Relaxed structures from a DFT study of an Al vacancy near the interface of pseudomorphic Al0.5Ga0.5N on GaN(0001)

They can include metastable forms and reference structures, such as a clean host or a free molecule. Learned potentials proposed many of the starting structures, and made any amorphous part.

A periodic cell (Al39Ga120N160, charge +4, net moment 1 μB), relaxed in HSE06:
319
Lattice="12.7344 0 0 0 11.0283 0 0 0 25.6158" pbc="T T T"
N 6.317 7.349 0.576
N 3.163 1.844 0.677
N 6.353 1.848 0.719
N 9.528 1.846 0.676
N 12.715 1.848 0.724
N 1.568 4.598 0.692
N 4.756 4.597 0.71
N 7.936 4.605 0.675
N 11.122 4.606 0.72
N 3.162 7.362 0.69
N 9.52 7.36 0.718
N 12.702 7.36 0.686
N 1.567 10.12 0.732
N 4.753 10.121 0.684
N 7.94 10.115 0.725
N 11.117 10.115 0.678
Ga 7.921 6.44 1.339
Ga 4.753 6.453 1.34
Ga 6.338 9.193 1.341
Ga 1.568 0.931 1.379
Ga 4.751 0.929 1.368
Ga 7.954 0.93 1.379
Ga 11.118 0.923 1.358
Ga 3.129 3.668 1.381
Ga 6.379 3.678 1.39
Ga 9.535 3.678 1.359
Ga 12.71 3.682 1.376
Ga 1.552 6.434 1.361
Ga 11.122 6.439 1.377
Ga 3.162 9.211 1.373
Ga 9.542 9.203 1.377
Ga 12.701 9.197 1.365
N 1.579 0.927 3.312
N 4.759 0.924 3.302
N 7.943 0.924 3.309
N 11.123 0.924 3.299
N 3.167 3.68 3.305
N 6.352 3.683 3.308
N 9.53 3.682 3.298
N 12.718 3.683 3.31
N 1.575 6.439 3.296
N 4.761 6.438 3.272
N 7.93 6.441 3.277
N 11.123 6.439 3.309
N 3.169 9.194 3.302
N 6.348 9.185 3.278
N 9.535 9.196 3.307
N 12.715 9.196 3.304
Ga 3.167 7.356 3.948
Ga 9.529 7.357 3.95
Ga 7.94 10.11 3.95
Ga 3.169 1.84 3.964
Ga 6.352 1.84 3.961
Ga 9.537 1.844 3.958
Ga 12.716 1.843 3.955
Ga 1.573 4.603 3.96
Ga 4.759 4.604 3.952
Ga 7.947 4.606 3.954
Ga 11.124 4.6 3.956
Ga 6.348 7.356 3.951
Ga 12.716 7.359 3.956
Ga 1.574 10.113 3.954
Ga 4.762 10.111 3.951
Ga 11.127 10.117 3.959
N 3.175 1.842 5.904
N 6.356 1.843 5.902
N 9.539 1.842 5.901
N 12.724 1.841 5.899
N 1.583 4.6 5.9
N 4.766 4.602 5.894
N 7.947 4.602 5.897
N 11.13 4.599 5.899
N 3.176 7.354 5.892
N 6.354 7.355 5.893
N 9.535 7.354 5.895
N 12.724 7.355 5.899
N 1.583 10.111 5.898
N 4.767 10.111 5.895
N 7.945 10.11 5.895
N 11.13 10.112 5.902
Ga 1.581 0.922 6.541
Ga 4.766 0.92 6.542
Ga 7.949 0.92 6.541
Ga 11.133 0.923 6.541
Ga 3.175 3.681 6.542
Ga 6.357 3.682 6.542
Ga 9.539 3.681 6.541
Ga 12.723 3.679 6.54
Ga 1.583 6.438 6.54
Ga 4.765 6.437 6.544
Ga 7.947 6.438 6.543
Ga 11.13 6.437 6.54
Ga 3.175 9.192 6.54
Ga 6.357 9.192 6.542
Ga 9.538 9.192 6.541
Ga 12.724 9.194 6.539
N 1.587 0.921 8.493
N 4.771 0.918 8.494
N 7.954 0.918 8.495
N 11.138 0.921 8.491
N 3.182 3.68 8.493
N 6.362 3.68 8.498
N 9.544 3.68 8.493
N 12.73 3.678 8.492
N 1.59 6.437 8.492
N 4.772 6.436 8.498
N 7.952 6.437 8.496
N 11.136 6.436 8.494
N 3.181 9.19 8.496
N 6.362 9.189 8.495
N 9.544 9.191 8.497
N 12.73 9.193 8.489
Ga 3.18 1.84 9.121
Ga 6.362 1.839 9.122
Ga 9.548 1.84 9.119
Ga 12.73 1.84 9.123
Ga 1.589 4.598 9.12
Ga 4.77 4.599 9.131
Ga 7.956 4.6 9.127
Ga 11.138 4.596 9.122
Ga 3.18 7.352 9.131
Ga 6.364 7.354 9.131
Ga 9.544 7.352 9.129
Ga 12.732 7.356 9.119
Ga 1.587 10.11 9.123
Ga 4.774 10.109 9.127
Ga 7.952 10.108 9.129
Ga 11.14 10.112 9.119
N 0 1.837 11.085
N 3.187 1.839 11.081
N 6.366 1.837 11.085
N 9.555 1.839 11.078
N 1.595 4.597 11.079
N 4.774 4.6 11.099
N 7.963 4.602 11.092
N 11.144 4.594 11.084
N 3.188 7.349 11.098
N 9.547 7.349 11.097
N 0.005 7.354 11.079
N 6.371 7.354 11.099
N 1.591 10.107 11.085
N 4.783 10.107 11.092
N 7.954 10.105 11.097
N 11.148 10.11 11.079
Ga 1.594 0.919 11.699
Ga 4.774 0.92 11.708
Ga 7.964 0.923 11.695
Ga 11.144 0.918 11.708
Ga 0.005 3.676 11.7
Ga 3.179 3.674 11.709
Ga 6.371 3.675 11.698
Ga 9.556 3.674 11.706
Ga 1.59 6.43 11.709
Ga 4.782 6.437 11.721
Ga 7.957 6.435 11.726
Ga 11.152 6.433 11.697
Ga 0.001 9.188 11.711
Ga 3.184 9.193 11.701
Ga 6.366 9.186 11.728
Ga 9.559 9.193 11.697
N 1.627 0.933 13.664
N 4.75 0.902 13.686
N 7.999 0.939 13.66
N 11.123 0.901 13.685
N 0.04 3.694 13.665
N 3.155 3.657 13.688
N 6.405 3.688 13.664
N 9.534 3.657 13.683
N 1.57 6.414 13.687
N 7.932 6.421 13.731
N 11.189 6.449 13.663
N 4.822 6.454 13.714
N 3.217 9.208 13.666
N 6.344 9.164 13.734
N 9.595 9.21 13.663
N 12.714 9.169 13.69
Al 3.184 1.834 14.245
Al 9.565 1.837 14.244
Ga 4.781 4.576 14.25
Al 7.972 4.578 14.236
Ga 9.583 7.36 14.247
Al 4.767 10.115 14.245
Ga 7.985 10.119 14.246
Al 11.158 10.111 14.248
Ga 0.01 1.84 14.261
Ga 6.376 1.831 14.254
Al 1.595 4.597 14.253
Ga 11.157 4.595 14.26
Al 0.013 7.351 14.254
Ga 3.178 7.359 14.255
Al 6.377 7.351 14.296
Ga 1.598 10.111 14.266
N 7.949 4.548 16.146
N 3.152 1.814 16.155
N 6.407 1.843 16.23
N 9.539 1.816 16.154
N 0.041 1.856 16.235
N 1.568 4.586 16.167
N 4.808 4.582 16.228
N 11.187 4.612 16.236
N 12.728 7.333 16.169
N 3.208 7.372 16.235
N 9.624 7.373 16.227
N 1.633 10.121 16.245
N 4.731 10.103 16.161
N 8.019 10.139 16.226
N 11.129 10.09 16.157
N 6.353 7.331 16.342
Al 4.713 6.381 16.724
Ga 8.065 6.37 16.711
Ga 6.371 9.293 16.717
Al 1.599 0.917 16.777
Ga 4.766 0.933 16.776
Al 7.987 0.935 16.77
Ga 11.154 0.911 16.777
Al 0.018 3.676 16.781
Ga 3.164 3.654 16.771
Al 6.387 3.661 16.759
Ga 9.577 3.654 16.775
Ga 1.594 6.429 16.801
Al 11.187 6.431 16.781
Ga 0.004 9.184 16.784
Al 3.187 9.188 16.791
Al 9.584 9.198 16.771
Al 6.394 7.348 18.598
N 1.632 0.93 18.685
N 8.009 0.935 18.681
N 3.153 3.65 18.746
N 0.052 3.701 18.691
N 6.426 3.686 18.667
N 4.808 6.417 18.669
N 7.971 6.402 18.737
N 11.211 6.454 18.693
N 3.236 9.188 18.722
N 6.347 9.188 18.746
N 9.598 9.207 18.683
N 4.753 0.902 18.757
N 11.126 0.897 18.751
N 9.538 3.656 18.752
N 1.616 6.429 18.808
N 12.715 9.168 18.761
Ga 4.797 4.569 19.245
Ga 0.016 1.843 19.303
Al 3.176 1.829 19.297
Ga 6.391 1.832 19.289
Al 9.569 1.832 19.293
Al 1.601 4.592 19.314
Al 7.972 4.578 19.276
Ga 11.17 4.598 19.301
Ga 3.26 7.347 19.33
Al 0.029 7.356 19.318
Ga 9.595 7.361 19.275
Ga 1.599 10.113 19.303
Al 4.776 10.115 19.293
Ga 7.992 10.115 19.276
Al 11.156 10.109 19.308
N 3.122 1.802 21.206
N 9.538 1.813 21.198
N 4.806 4.283 21.18
N 1.56 4.585 21.226
N 7.936 4.559 21.193
N 0.016 7.339 21.225
N 4.728 10.122 21.208
N 11.108 10.082 21.212
N 6.422 1.828 21.276
N 0.025 1.862 21.277
N 11.181 4.623 21.281
N 9.613 7.374 21.262
N 1.612 10.126 21.279
N 8.005 10.127 21.263
N 3.343 7.364 21.456
Al 8.008 0.949 21.844
Al 1.564 0.923 21.851
Ga 11.149 0.905 21.853
Ga 4.745 0.988 21.85
Ga 3.108 3.632 21.855
Al 6.432 3.624 21.858
Ga 9.602 3.626 21.851
Al 12.732 3.672 21.858
Ga 8.283 6.236 21.935
Ga 1.555 6.388 21.919
Al 11.211 6.436 21.851
Al 9.574 9.198 21.861
Ga 12.72 9.191 21.866
Al 3.166 9.314 21.903
Ga 6.35 9.563 21.946
N 4.565 7.081 22.063
N 4.633 6.901 23.31
N 7.997 0.946 23.736
N 1.588 0.953 23.743
N 6.396 3.7 23.742
N 11.143 6.462 23.741
N 9.572 9.218 23.746
N 4.726 0.923 23.807
N 11.092 0.909 23.808
N 3.109 3.648 23.807
N 0.015 3.708 23.75
N 9.494 3.671 23.8
N 1.495 6.411 23.843
N 7.887 6.421 23.764
N 6.326 9.228 23.795
N 12.676 9.177 23.817
N 3.172 9.286 23.769
Al 6.393 7.425 24.322
Al 3.126 1.799 24.415
Ga 6.387 1.792 24.41
Al 9.548 1.848 24.41
Ga 12.709 1.858 24.404
Al 1.542 4.594 24.437
Al 7.945 4.582 24.428
Ga 11.133 4.607 24.403
Ga 9.569 7.39 24.42
Al 12.673 7.367 24.425
Ga 3.007 7.457 24.408
Al 4.725 10.148 24.439
Ga 8.002 10.144 24.428
Al 11.127 10.126 24.41
Ga 1.53 10.155 24.421
Ga 4.755 4.25 24.491

A periodic cell (Al39Ga120N160, charge +4, net moment 1 μB), relaxed in HSE06:
319
Lattice="12.7344 0 0 0 11.0283 0 0 0 25.6158" pbc="T T T"
N 3.227 7.348 0.622
N 6.382 7.36 0.633
N 0.019 1.845 0.72
N 3.194 1.843 0.672
N 6.384 1.845 0.723
N 9.565 1.844 0.679
N 1.605 4.6 0.676
N 4.792 4.595 0.709
N 7.975 4.598 0.69
N 11.162 4.604 0.718
N 0.025 7.354 0.673
N 9.579 7.362 0.73
N 1.611 10.112 0.726
N 4.791 10.12 0.684
N 7.984 10.12 0.731
N 11.161 10.113 0.678
Ga 1.611 6.436 1.34
Ga 4.808 6.451 1.339
Ga 1.604 0.927 1.378
Ga 4.783 0.928 1.369
Ga 7.99 0.93 1.381
Ga 11.152 0.92 1.358
Ga 0.01 3.681 1.373
Ga 3.167 3.667 1.378
Ga 6.417 3.675 1.392
Ga 9.571 3.675 1.363
Ga 7.982 6.434 1.356
Ga 11.17 6.436 1.377
Ga 0.005 9.192 1.364
Ga 3.209 9.197 1.352
Ga 6.385 9.203 1.358
Ga 9.581 9.202 1.379
N 1.607 0.922 3.308
N 4.784 0.922 3.301
N 7.971 0.925 3.312
N 11.153 0.922 3.299
N 0.016 3.681 3.306
N 3.194 3.678 3.3
N 6.379 3.681 3.311
N 9.562 3.679 3.301
N 1.613 6.439 3.276
N 4.79 6.436 3.27
N 7.968 6.438 3.292
N 11.161 6.437 3.308
N 0.011 9.191 3.299
N 3.199 9.184 3.284
N 6.378 9.19 3.291
N 9.566 9.196 3.311
Ga 3.199 7.352 3.947
Ga 1.605 10.107 3.949
Ga 4.787 10.109 3.95
Ga 0.009 1.84 3.955
Ga 3.195 1.838 3.963
Ga 6.377 1.838 3.961
Ga 9.565 1.842 3.959
Ga 1.602 4.603 3.954
Ga 4.786 4.602 3.951
Ga 7.976 4.602 3.958
Ga 11.154 4.598 3.956
Ga 0.017 7.356 3.952
Ga 6.38 7.355 3.95
Ga 9.564 7.356 3.953
Ga 7.971 10.112 3.954
Ga 11.156 10.115 3.959
N 0.007 1.84 5.899
N 3.19 1.841 5.902
N 6.372 1.84 5.901
N 9.557 1.84 5.901
N 1.599 4.6 5.896
N 4.781 4.6 5.893
N 7.965 4.598 5.899
N 11.15 4.596 5.899
N 0.011 7.353 5.895
N 3.192 7.352 5.889
N 6.371 7.352 5.892
N 9.557 7.353 5.896
N 1.601 10.108 5.893
N 4.78 10.109 5.893
N 7.963 10.11 5.897
N 11.151 10.111 5.901
Ga 1.597 0.918 6.541
Ga 4.781 0.918 6.542
Ga 7.965 0.92 6.542
Ga 11.149 0.92 6.542
Ga 0.006 3.678 6.541
Ga 3.189 3.68 6.541
Ga 6.372 3.679 6.541
Ga 9.557 3.678 6.541
Ga 1.6 6.436 6.542
Ga 4.781 6.435 6.543
Ga 7.964 6.436 6.54
Ga 11.149 6.435 6.539
Ga 0.008 9.191 6.54
Ga 3.19 9.19 6.54
Ga 6.372 9.191 6.539
Ga 9.556 9.191 6.539
N 1.592 0.916 8.494
N 4.776 0.916 8.492
N 7.958 0.918 8.493
N 11.142 0.919 8.491
N 0.001 3.677 8.494
N 3.184 3.677 8.493
N 6.365 3.677 8.494
N 9.55 3.676 8.49
N 1.594 6.434 8.493
N 4.774 6.433 8.496
N 7.957 6.434 8.491
N 11.143 6.434 8.493
N 0.002 9.189 8.492
N 3.184 9.188 8.494
N 6.366 9.189 8.491
N 9.55 9.19 8.492
Ga 3.184 1.838 9.12
Ga 6.366 1.837 9.124
Ga 9.551 1.839 9.122
Ga 12.732 1.837 9.123
Ga 1.592 4.596 9.124
Ga 4.774 4.595 9.128
Ga 7.96 4.596 9.121
Ga 11.14 4.595 9.123
Ga 0.001 7.352 9.124
Ga 3.182 7.351 9.131
Ga 6.367 7.352 9.126
Ga 9.549 7.352 9.123
Ga 1.591 10.107 9.127
Ga 4.776 10.108 9.125
Ga 7.957 10.108 9.124
Ga 11.142 10.109 9.121
N 3.18 1.837 11.08
N 6.359 1.835 11.087
N 9.546 1.838 11.081
N 12.725 1.834 11.084
N 1.587 4.597 11.087
N 4.768 4.595 11.094
N 7.955 4.595 11.08
N 11.132 4.592 11.085
N 3.175 7.349 11.1
N 9.541 7.35 11.085
N 6.361 7.351 11.088
N 12.731 7.35 11.087
N 1.586 10.104 11.092
N 4.77 10.107 11.088
N 7.95 10.105 11.086
N 11.137 10.108 11.081
Ga 1.586 0.92 11.697
Ga 4.768 0.917 11.71
Ga 7.956 0.917 11.701
Ga 11.132 0.916 11.71
Ga 3.175 3.671 11.708
Ga 6.367 3.674 11.7
Ga 9.541 3.672 11.711
Ga 12.725 3.674 11.697
Ga 1.582 6.431 11.716
Ga 4.771 6.433 11.71
Ga 7.951 6.429 11.711
Ga 11.133 6.431 11.7
Ga 3.18 9.19 11.71
Ga 6.361 9.188 11.713
Ga 9.545 9.188 11.702
Ga 12.722 9.188 11.709
N 1.609 0.935 13.662
N 4.737 0.898 13.689
N 7.98 0.931 13.666
N 11.099 0.898 13.687
N 0.013 3.69 13.661
N 3.142 3.652 13.688
N 6.391 3.691 13.667
N 9.507 3.657 13.69
N 1.551 6.416 13.714
N 4.79 6.449 13.694
N 7.916 6.413 13.689
N 11.154 6.448 13.665
N 3.204 9.201 13.693
N 6.328 9.17 13.692
N 9.567 9.202 13.669
N 12.689 9.172 13.688
Al 3.172 1.829 14.244
Al 1.574 4.579 14.237
Al 6.364 7.354 14.249
Al 12.706 7.354 14.242
Al 11.124 10.108 14.249
Ga 6.363 1.834 14.257
Al 9.538 1.836 14.25
Ga 12.719 1.835 14.256
Ga 4.768 4.579 14.251
Al 7.949 4.596 14.255
Ga 11.128 4.593 14.26
Ga 9.535 7.35 14.266
Ga 3.172 7.35 14.265
Ga 1.571 10.114 14.252
Al 4.775 10.111 14.25
Ga 7.951 10.108 14.266
N 1.536 4.555 16.15
N 0.008 1.849 16.231
N 3.138 1.808 16.156
N 6.389 1.849 16.233
N 9.503 1.819 16.16
N 4.793 4.59 16.233
N 7.914 4.585 16.169
N 11.152 4.611 16.236
N 6.329 7.335 16.165
N 12.663 7.336 16.157
N 9.551 7.364 16.249
N 1.596 10.13 16.232
N 4.746 10.095 16.167
N 7.97 10.119 16.247
N 11.091 10.086 16.159
N 3.193 7.363 16.338
Ga 1.502 6.389 16.71
Al 4.812 6.399 16.728
Al 3.174 9.248 16.732
Al 1.573 0.927 16.768
Ga 4.763 0.925 16.774
Al 7.955 0.917 16.776
Ga 11.114 0.91 16.775
Ga 3.155 3.654 16.758
Al 6.373 3.666 16.768
Ga 9.525 3.668 16.781
Al 12.706 3.664 16.77
Ga 7.932 6.428 16.803
Al 11.11 6.429 16.78
Ga 6.353 9.18 16.793
Al 9.54 9.189 16.781
Ga 12.7 9.19 16.772
N 1.607 0.934 18.681
N 7.984 0.931 18.686
N 3.122 3.646 18.738
N 0.008 3.692 18.68
N 6.396 3.691 18.677
N 4.795 6.42 18.687
N 11.143 6.453 18.693
N 3.205 9.229 18.69
N 9.57 9.204 18.692
N 4.735 0.904 18.756
N 11.093 0.895 18.75
N 9.497 3.663 18.761
N 1.519 6.399 18.753
N 7.868 6.43 18.815
Ga 3.154 7.342 18.767
N 6.314 9.15 18.799
N 12.689 9.169 18.755
Ga 4.761 4.562 19.246
Al 3.16 1.823 19.291
Ga 6.378 1.839 19.291
Al 9.536 1.837 19.303
Ga 12.714 1.836 19.287
Al 1.562 4.566 19.275
Al 7.938 4.593 19.316
Ga 11.125 4.596 19.3
Al 6.292 7.341 19.344
Ga 9.524 7.361 19.31
Al 12.688 7.356 19.284
Ga 1.564 10.12 19.282
Al 4.772 10.122 19.297
Ga 7.965 10.113 19.297
Al 11.119 10.107 19.306
N 3.124 1.79 21.206
N 9.521 1.826 21.207
N 4.797 4.28 21.184
N 1.531 4.536 21.192
N 7.92 4.589 21.227
N 12.661 7.342 21.198
N 4.767 10.137 21.209
N 11.105 10.081 21.212
N 0.001 1.845 21.265
N 6.429 1.844 21.275
N 11.165 4.623 21.282
N 9.529 7.376 21.29
N 1.6 10.135 21.267
N 8.004 10.131 21.277
N 6.194 7.32 21.385
Al 7.998 0.929 21.849
Al 1.544 0.953 21.843
Ga 4.793 0.999 21.848
Al 12.679 3.628 21.848
Al 11.075 6.435 21.85
Ga 11.116 0.903 21.852
Ga 3.115 3.622 21.854
Al 6.443 3.635 21.863
Ga 9.548 3.665 21.857
Ga 1.218 6.216 21.94
Ga 7.972 6.394 21.917
Al 9.56 9.196 21.863
Ga 12.702 9.196 21.866
Ga 6.39 9.33 21.905
N 5 7.052 22.047
Al 3.201 9.613 21.961
N 4.998 6.894 23.3
N 1.62 0.936 23.734
N 8.027 0.959 23.742
N 0.052 3.707 23.736
N 6.432 3.705 23.75
N 11.212 6.459 23.736
N 3.231 9.257 23.743
N 4.752 0.919 23.805
N 11.12 0.907 23.808
N 3.143 3.641 23.801
N 9.532 3.668 23.812
N 1.591 6.415 23.772
N 7.99 6.416 23.841
N 6.382 9.25 23.824
N 9.61 9.218 23.753
N 12.713 9.174 23.81
Ga 3.166 7.415 24.32
Ga -0.001 1.848 24.404
Al 3.16 1.789 24.413
Ga 6.422 1.8 24.414
Al 9.575 1.854 24.411
Al 1.59 4.569 24.431
Al 7.997 4.6 24.435
Ga 11.16 4.605 24.401
Ga 9.618 7.376 24.42
Al 12.722 7.378 24.423
Al 6.548 7.459 24.4
Ga 1.56 10.139 24.428
Al 4.815 10.146 24.44
Al 11.15 10.124 24.411
Ga 8.036 10.158 24.423
Ga 4.796 4.252 24.491

A periodic cell (Al39Ga120N160, charge +3), relaxed in HSE06:
319
Lattice="12.7344 0 0 0 11.0283 0 0 0 25.6158" pbc="T T T"
N 6.318 7.352 0.573
N 3.161 1.842 0.675
N 6.354 1.846 0.717
N 9.528 1.846 0.678
N 12.714 1.848 0.726
N 1.567 4.599 0.688
N 4.757 4.6 0.691
N 7.937 4.606 0.67
N 11.122 4.605 0.72
N 3.161 7.364 0.689
N 9.52 7.36 0.717
N 12.701 7.36 0.686
N 1.565 10.12 0.735
N 4.753 10.121 0.684
N 7.941 10.115 0.727
N 11.116 10.115 0.679
Ga 7.919 6.44 1.329
Ga 4.752 6.45 1.328
Ga 6.337 9.193 1.333
Ga 1.57 0.932 1.373
Ga 4.751 0.931 1.358
Ga 7.951 0.932 1.372
Ga 11.118 0.923 1.353
Ga 3.134 3.671 1.363
Ga 6.373 3.68 1.372
Ga 9.533 3.68 1.351
Ga 12.711 3.683 1.368
Ga 1.552 6.433 1.351
Ga 11.121 6.438 1.37
Ga 3.162 9.211 1.366
Ga 9.541 9.201 1.372
Ga 12.701 9.196 1.36
N 1.579 0.927 3.31
N 4.759 0.924 3.298
N 7.943 0.924 3.307
N 11.123 0.924 3.299
N 3.168 3.681 3.296
N 6.351 3.683 3.299
N 9.529 3.682 3.295
N 12.718 3.684 3.308
N 1.574 6.439 3.292
N 4.76 6.438 3.267
N 7.93 6.441 3.273
N 11.122 6.44 3.306
N 3.169 9.194 3.299
N 6.348 9.186 3.276
N 9.535 9.195 3.306
N 12.714 9.195 3.303
Ga 12.716 1.843 3.95
Ga 4.758 4.604 3.942
Ga 7.944 4.606 3.945
Ga 11.124 4.6 3.949
Ga 3.167 7.356 3.94
Ga 6.347 7.356 3.943
Ga 9.528 7.356 3.943
Ga 1.574 10.114 3.948
Ga 4.762 10.112 3.944
Ga 7.94 10.11 3.943
Ga 3.169 1.842 3.955
Ga 6.351 1.841 3.951
Ga 9.536 1.844 3.952
Ga 1.574 4.602 3.95
Ga 12.716 7.359 3.95
Ga 11.126 10.116 3.954
N 3.175 1.843 5.898
N 6.356 1.844 5.896
N 9.539 1.843 5.898
N 12.723 1.841 5.896
N 1.583 4.599 5.895
N 4.765 4.602 5.888
N 7.947 4.602 5.891
N 11.13 4.599 5.896
N 3.176 7.354 5.888
N 6.354 7.355 5.888
N 9.535 7.354 5.891
N 12.724 7.355 5.896
N 1.583 10.112 5.895
N 4.767 10.111 5.891
N 7.945 10.111 5.891
N 11.13 10.112 5.899
Ga 1.581 0.922 6.536
Ga 4.766 0.921 6.536
Ga 7.948 0.92 6.536
Ga 11.132 0.923 6.537
Ga 3.175 3.681 6.536
Ga 6.356 3.682 6.536
Ga 9.539 3.681 6.536
Ga 12.723 3.679 6.535
Ga 1.583 6.438 6.535
Ga 4.765 6.437 6.538
Ga 7.946 6.438 6.537
Ga 11.13 6.437 6.535
Ga 3.175 9.192 6.535
Ga 6.356 9.192 6.536
Ga 9.538 9.192 6.537
Ga 12.724 9.194 6.535
N 1.587 0.92 8.489
N 4.771 0.918 8.488
N 7.953 0.918 8.491
N 11.138 0.921 8.488
N 3.182 3.679 8.488
N 6.362 3.68 8.492
N 9.544 3.68 8.489
N 12.73 3.678 8.488
N 1.59 6.437 8.487
N 4.772 6.436 8.493
N 7.952 6.437 8.491
N 11.136 6.436 8.491
N 3.181 9.19 8.491
N 6.362 9.189 8.49
N 9.544 9.191 8.493
N 12.73 9.192 8.487
Ga 3.18 1.84 9.118
Ga 6.362 1.839 9.12
Ga 9.548 1.84 9.118
Ga 12.73 1.84 9.122
Ga 1.589 4.598 9.118
Ga 4.77 4.598 9.128
Ga 7.956 4.6 9.124
Ga 11.138 4.596 9.121
Ga 3.18 7.352 9.128
Ga 6.364 7.354 9.128
Ga 9.544 7.352 9.127
Ga 12.732 7.355 9.118
Ga 1.587 10.11 9.121
Ga 4.774 10.11 9.124
Ga 7.952 10.108 9.127
Ga 11.14 10.111 9.118
N 0 1.837 11.082
N 3.187 1.839 11.076
N 6.366 1.837 11.081
N 9.555 1.839 11.075
N 1.595 4.597 11.075
N 4.774 4.599 11.093
N 7.963 4.601 11.087
N 11.144 4.594 11.082
N 3.188 7.349 11.093
N 9.548 7.348 11.094
N 0.005 7.354 11.076
N 6.371 7.354 11.093
N 1.591 10.107 11.082
N 4.782 10.107 11.087
N 7.954 10.105 11.093
N 11.148 10.11 11.077
Ga 1.595 0.919 11.701
Ga 4.774 0.919 11.71
Ga 7.963 0.923 11.697
Ga 11.144 0.918 11.71
Ga 0.005 3.677 11.701
Ga 3.179 3.674 11.71
Ga 6.37 3.675 11.698
Ga 9.555 3.674 11.708
Ga 1.591 6.43 11.711
Ga 4.782 6.436 11.721
Ga 7.956 6.434 11.727
Ga 11.151 6.433 11.7
Ga 0.001 9.188 11.713
Ga 3.185 9.192 11.703
Ga 6.366 9.185 11.729
Ga 9.558 9.193 11.699
N 1.628 0.933 13.663
N 4.75 0.901 13.684
N 7.998 0.939 13.659
N 11.123 0.9 13.684
N 0.04 3.694 13.663
N 3.155 3.656 13.682
N 6.405 3.688 13.658
N 9.534 3.657 13.681
N 1.57 6.414 13.685
N 7.932 6.42 13.725
N 11.189 6.449 13.663
N 4.822 6.454 13.702
N 3.218 9.207 13.665
N 6.344 9.164 13.728
N 9.595 9.209 13.662
N 12.715 9.169 13.689
Al 9.564 1.836 14.249
Al 7.97 4.578 14.241
Ga 0.011 1.84 14.266
Al 3.185 1.836 14.252
Ga 6.376 1.834 14.261
Al 1.598 4.596 14.259
Ga 4.781 4.578 14.256
Ga 11.158 4.594 14.266
Al 0.015 7.35 14.259
Al 6.374 7.349 14.302
Ga 3.181 7.357 14.263
Ga 9.58 7.358 14.253
Ga 1.6 10.11 14.272
Al 4.768 10.115 14.251
Ga 7.983 10.118 14.252
Al 11.158 10.11 14.253
N 7.947 4.55 16.146
N 3.154 1.816 16.155
N 6.406 1.846 16.229
N 9.538 1.815 16.155
N 0.042 1.855 16.235
N 1.571 4.585 16.167
N 4.809 4.583 16.218
N 11.188 4.611 16.237
N 12.729 7.331 16.171
N 3.212 7.37 16.235
N 9.621 7.372 16.23
N 1.634 10.12 16.245
N 4.733 10.102 16.163
N 8.016 10.137 16.228
N 11.129 10.088 16.159
N 6.352 7.329 16.319
Al 4.718 6.375 16.747
Ga 8.054 6.373 16.721
Ga 6.369 9.28 16.728
Al 1.604 0.919 16.785
Ga 4.766 0.934 16.788
Al 7.983 0.936 16.779
Ga 11.154 0.911 16.784
Al 0.022 3.677 16.788
Ga 3.173 3.658 16.796
Al 6.38 3.666 16.78
Ga 9.573 3.655 16.783
Ga 1.599 6.427 16.812
Al 11.187 6.43 16.788
Ga 0.006 9.183 16.792
Al 3.19 9.185 16.8
Al 9.582 9.197 16.777
Al 6.386 7.341 18.647
N 1.633 0.929 18.687
N 8.008 0.934 18.684
N 0.053 3.701 18.694
N 3.153 3.651 18.748
N 6.427 3.688 18.67
N 4.809 6.412 18.669
N 7.971 6.403 18.743
N 11.212 6.453 18.697
N 3.236 9.187 18.725
N 9.598 9.206 18.686
N 4.753 0.904 18.759
N 11.126 0.895 18.753
N 9.54 3.655 18.754
N 1.619 6.43 18.813
N 6.347 9.185 18.752
N 12.716 9.166 18.765
Ga 0.019 1.843 19.31
Al 3.177 1.838 19.316
Ga 6.389 1.845 19.311
Al 9.567 1.83 19.299
Al 1.61 4.588 19.327
Al 7.966 4.571 19.287
Ga 11.172 4.594 19.311
Ga 3.274 7.34 19.347
Al 0.033 7.353 19.327
Ga 9.595 7.359 19.283
Ga 1.601 10.114 19.311
Al 4.773 10.119 19.301
Ga 7.992 10.118 19.285
Al 11.156 10.107 19.314
Ga 4.8 4.56 19.38
N 3.108 1.792 21.213
N 9.541 1.806 21.201
N 4.814 4.412 21.247
N 7.94 4.545 21.197
N 1.565 4.579 21.231
N 0.019 7.334 21.231
N 4.725 10.129 21.211
N 11.107 10.078 21.216
N 6.436 1.817 21.286
N 0.022 1.858 21.28
N 11.182 4.616 21.287
N 9.61 7.368 21.268
N 1.605 10.124 21.285
N 8.005 10.119 21.268
N 3.347 7.383 21.468
Ga 4.744 1.01 21.842
Al 8.004 0.952 21.848
Ga 9.59 3.624 21.849
Ga 3.2 3.672 21.817
Al 6.345 3.662 21.827
Al 1.569 0.929 21.853
Ga 11.149 0.903 21.855
Al 0.012 3.672 21.858
Ga 8.27 6.224 21.93
Ga 1.575 6.378 21.915
Al 11.212 6.428 21.852
Al 9.572 9.193 21.864
Ga 12.721 9.186 21.868
Al 3.165 9.321 21.906
Ga 6.342 9.564 21.946
N 4.578 7.132 22.08
N 4.64 6.935 23.323
N 8.003 0.944 23.743
N 1.583 0.952 23.749
N 6.402 3.688 23.743
N 11.142 6.46 23.744
N 9.572 9.215 23.75
N 4.725 0.925 23.808
N 11.092 0.906 23.812
N 3.104 3.644 23.806
N 0.013 3.706 23.754
N 9.497 3.669 23.804
N 1.494 6.411 23.844
N 7.884 6.423 23.763
N 6.329 9.24 23.8
N 12.674 9.175 23.822
N 3.168 9.293 23.776
Al 6.384 7.431 24.312
Al 3.126 1.808 24.402
Ga 6.387 1.801 24.397
Al 9.547 1.848 24.407
Ga 12.709 1.858 24.401
Al 1.551 4.588 24.423
Al 7.937 4.575 24.416
Ga 11.133 4.603 24.397
Ga 9.563 7.385 24.413
Al 12.674 7.364 24.42
Ga 3.008 7.456 24.402
Ga 8.001 10.146 24.424
Al 11.126 10.123 24.408
Ga 1.529 10.157 24.419
Al 4.724 10.156 24.434
Ga 4.754 4.26 24.452
